formula	case	theory	result
clean α-Al2O3(0001)	N atom (bonded to 2 C and Si, and to Al of the surface) of intact adsorbed SiMe3(NMe2), 0.73 nm⁻² coverage	r²SCAN+rVV10	r(N-C) 1.49 angstrom; r(N-Si) 1.83 angstrom; d(N–Al_surf) 1.99 angstrom; perpendicular height above the outermost heavy atom of the adsorbate-free substrate 2.3 angstrom
pseudomorphic W/Ir(100)	θ = 2 ML	r²SCAN+rVV10	work function Φ 4.90 eV; closest film–substrate contact to Ir, first film layer 2.68 angstrom; Bader charge per atom in the first layer 0.61 e; surface-layer spin moment per atom, magnitude, from Hirshfeld analysis 0.00 μ_B; εd − EF (top layer) -0.04 eV